According to PBEsol+DMFT, Y2Co5P2 in P4/mmm, no. 123 has a maximum long-time d-shell magnetic moment in the paramagnetic phase of 0.502 μB, a highest instantaneous on-site magnetic moment of the d electrons of 1.479 μB and a mass enhancement m*/m of 1.629.
At the PBEsol+DMFT level, La2Mn3ZnSn4 in P-4m2, no. 115 (same cell size and shape as La2Mn3ZnGe4) shows a maximum long-time d-shell magnetic moment in the paramagnetic phase of 2.768 μB and a highest instantaneous on-site magnetic moment of the d electrons of 3.057 μB.
According to PBEsol+DMFT, Cr2PdSe6 in P-31m, no. 162 (under 2 GPa pressure) has a maximum long-time d-shell magnetic moment in the paramagnetic phase of 2.744 μB and a highest instantaneous on-site magnetic moment of the d electrons of 3.090 μB.
According to PBEsol+DMFT, Nb2Co7 in C2/m has a maximum long-time d-shell magnetic moment in the paramagnetic phase of 0.409 μB, a highest instantaneous on-site magnetic moment of the d electrons of 1.747 μB and a mass enhancement m*/m of 1.593.
At the PBEsol+DMFT level, NiCo5Ge3 in P63/mcm, no. 193 (under 4 GPa pressure) shows a maximum long-time d-shell magnetic moment in the paramagnetic phase of 0.347 μB, a highest instantaneous on-site magnetic moment of the d electrons of 1.447 μB and a mass enhancement m*/m of 1.581.
At the PBEsol+DMFT level, Sc6MnAs2 in P-62m shows a maximum long-time d-shell magnetic moment in the paramagnetic phase of 0.207 μB, a highest instantaneous on-site magnetic moment of the d electrons of 2.098 μB and a mass enhancement m*/m of 1.038.
According to PBEsol+DMFT, CrCo8 in I4/mmm (+0.8% uniaxial strain along [100]) has a maximum long-time d-shell magnetic moment in the paramagnetic phase of 0.486 μB, a highest instantaneous on-site magnetic moment of the d electrons of 2.111 μB and a mass enhancement m*/m of 1.830.
At the PBEsol+DMFT level, MnFeSe2 in P-4m2, no. 115 (+3% [001] uniaxial strain) shows a maximum long-time d-shell magnetic moment in the paramagnetic phase of 2.524 μB and a highest instantaneous on-site magnetic moment of the d electrons of 3.023 μB.
According to PBEsol+DMFT, Pt3Pd2Cu in P-3m1 has a maximum long-time d-shell magnetic moment in the paramagnetic phase of 0.103 μB, a highest instantaneous on-site magnetic moment of the d electrons of 0.729 μB and a mass enhancement m*/m of 1.071.
According to PBEsol+DMFT, NbMoRuCo in F-43m, no. 216 has a maximum long-time d-shell magnetic moment in the paramagnetic phase of 0.710 μB, a highest instantaneous on-site magnetic moment of the d electrons of 1.772 μB and a mass enhancement m*/m of 1.628.
According to PBEsol+DMFT, Mn2Co3Al in Cmmm, no. 65 has a maximum long-time d-shell magnetic moment in the paramagnetic phase of 3.148 μB and a highest instantaneous on-site magnetic moment of the d electrons of 3.394 μB.
According to PBEsol+DMFT, LiErNiSn in F-43m, no. 216 has a maximum long-time d-shell magnetic moment in the paramagnetic phase of 0.017 μB and a highest instantaneous on-site magnetic moment of the d electrons of 0.985 μB.